Computed values

Q: What does r2SCAN give for Sc4B3Bi in Cm, monoclinic (remark: the magnetic order is undecided)?
A: The total magnetic moment per atom is 0.01 μ_B/atom.

Q: What does r²SCAN+rVV10 give for Co3In3P4 in Im-3m, cubic?
A: The total magnetic moment per atom is 0.00 μ_B/atom.

Task: estimate the r²SCAN+rVV10 result for MnSnS2 in Pnma, orthorhombic.
Answer: density 4.25 g cm⁻³, energy above the lowest-energy combination of other phases 35 meV atom⁻¹ and cohesive energy per atom 4.05 eV atom⁻¹

Task: estimate the r2SCAN result for Ba5C2F2 in R-3m.
Answer: largest site-resolved magnetic moment 0.04 μ_B, Js 0.00 T and Fermi-level spin polarization magnitude 0.00 %

Q: What does r2SCAN give for NaPdZn in Cmcm, orthorhombic?
A: The density is 6.18 g cm⁻³, the energy above the lowest-energy combination of other phases is 85 meV atom⁻¹, the cohesive energy per atom is 2.53 eV atom⁻¹ and the electronic density of states at the Fermi level N(EF) is 0.29 per eV per atom.

Q: What does r²SCAN+U give for LiCuMg3Ni3O8 in C2/m, monoclinic?
A: The largest site-resolved magnetic moment is 1.68 μ_B, the Js is 0.30 T, the Fermi-level spin polarization magnitude is 46 % and the energy gain of the FM state over the most stable alternative spin configuration is -65 meV per magnetic atom.

Task: estimate the HSE06 result for ScF3 in P6322.
Answer: calculated smallest direct band-gap energy Eg,dir 9.13 eV

Q: What does PBEsol give for In3AlBi4 in P-43m?
A: The bulk modulus is 37 GPa.

Task: estimate the r2SCAN result for FeAl2Si in P21/c (no spin).
Answer: calculated Eg 0.00 eV

Q: What does r2SCAN give for BaSb2 in P21/c?
A: The E_form is -0.84 eV atom⁻¹.

Q: What does r2SCAN give for MnAl3Ge in Pmm2 (no spin)?
A: The density is 4.53 g cm⁻³, the cohesive energy per atom is 3.55 eV atom⁻¹ and the electronic density of states at the Fermi level N(EF) is 0.934 per eV per atom.

Q: What does r²SCAN+U give for Cu2Co3O4 in I-42m?
A: The volume is 12.1 Å3/atom.

Task: estimate the HSE06 result for LiMn3AlO8 in R-3m, rhombohedral.
Answer: largest site-resolved magnetic moment 2.65 μ_B, Js 0.00 T and energy gain of the FM state over the most stable alternative spin configuration -1 meV per magnetic atom

Q: What does r2SCAN give for Ba3Nb2O8 in C2/m?
A: The density is 5.33 g cm⁻³ and the cohesive energy per atom is 6.35 eV atom⁻¹.

Task: estimate the r²SCAN+U+rVV10 result for FeTiSnO6 in P2/m.
Answer: volume 11.6 Å3/atom

Q: What does r²SCAN+U give for Na2V2(PO4)(SO4)F3 in F222, orthorhombic?
A: The largest site-resolved magnetic moment is 1.49 μ_B, the Js is 0.00 T and the energy gain of the FM state over the most stable alternative spin configuration is -1 meV per magnetic atom.

Q: What does r2SCAN give for Lu2FeCoC2 in Pmmm, orthorhombic?
A: The calculated Eg is 0.00 eV.

Task: estimate the r2SCAN result for Mn2NiSi3 in P212121, orthorhombic.
Answer: volume 11.4 Å3/atom

Task: estimate the r²SCAN+rVV10 result for Ti2SnO5 in P-3.
Answer: total magnetic moment per atom 0.00 μ_B/atom

Task: estimate the r²SCAN+rVV10 result for ScAs3S6 in P-1.
Answer: volume 22.4 Å3/atom

Q: What does r2SCAN give for ScGeBO5 in P31, trigonal?
A: The calculated Eg is 4.32 eV.

Task: estimate the r2SCAN result for PbSn2(10-1) surface in C2/m, monoclinic.
Answer: surface energy 0.57 J m-2

Q: What does r2SCAN give for CaPdZn in Pnma, orthorhombic?
A: The volume is 19.9 Å3/atom.

Task: estimate the r2SCAN result for HfV2Co in Cm.
Answer: E_form -0.09 eV atom⁻¹